DFT results

Mg5Rh4Pd (space group P4/mmm) by PET-OMAD-S (machine-learned potential) -> isotropic shear modulus μ (Hill approximation) 58.74 GPa, VRH-averaged elastic modulus E 150.8 GPa, elastic tensor component C11 169.2 GPa, elastic tensor component C12 90.54 GPa, elastic tensor component C13 88.89 GPa, elastic tensor component C33 170.5 GPa
Co2AgCu (space group R3m) by PET-OMat-S (machine-learned potential) -> isotropic shear modulus μ (Hill approximation) 52.84 GPa, VRH-averaged elastic modulus E 141.0 GPa, elastic tensor component C11 250.3 GPa, elastic tensor component C12 114.5 GPa, elastic tensor component C13 80.16 GPa, elastic tensor component C33 228.8 GPa